DFT results

Within LDA, ZrNb3C2P2 (space group P3m1) is found to have a calculated band gap of 0.0 eV. IrAg$_{2}$CuAl$_{4}$ (space group P3m1, #156) was studied in r²SCAN, where its calculated band gap equals 0.0 eV. PbZrO$_{3}$ (lead zirconate) (space group P2$_{1}$/m, #11) (pressure: 4 GPa) was studied in r²SCAN, where its calculated band gap equals 3.3 eV. Sr$_{4}$AlGa$_{3}$O$_{10}$ (space group Fmm2, #42) was studied in DD-RSH-CAM, where its calculated band gap equals 5.5 eV.